{"formula": "dissociation of adsorbed CH2OH into adsorbed HCHO and H on Ru(10-15)", "xc": "RPBE//rev-vdW-DF2", "intrinsic activation energy of the surface step, from the adsorbed reactant [eV]": 0.68}